* vacuum-separated Hf0.5Zr0.5O2 (110) slab containing 6 cation planes and constructed from the tetragonal structure (space group P42/nmc), indexed on a 3.6 × 3.6 × 5.2 Å cell, Hf and Zr in alternate planes, at +1.5% biaxial strain, bare, held to its symmetry: r²SCAN+rVV10 (remark: not checked against measurements) excess energy of the equally strained parent bulk over the zero-strain bulk monoclinic polymorph (P21/c) 114.6 meV per cation
* vacuum-separated HfO2 (111) slab containing 5 cation planes and constructed from the nonpolar orthorhombic structure (space group Pbcn), indexing cell 4.9 × 5.7 × 5.2 Å, biaxial strain: -3%, adsorbates: none: one-shot HSE06 on r²SCAN+rVV10 orbitals and geometries (remark: not checked against measurements) excess energy of the equally strained parent bulk over the zero-strain bulk monoclinic polymorph (P21/c) 145.0 meV per cation
* unsupported (011) nanosheet comprising 8 cationic layers of orthorhombic Pca21-ZrO2, polar c direction, ε_∥ = -3% (biaxial), both faces bare, their signs taken from the polarization as cut: LDA on r²SCAN+rVV10 geometries (remark: not checked against measurements) excess energy of the equally strained parent bulk over the zero-strain bulk monoclinic polymorph (P21/c) 64.5 meV per cation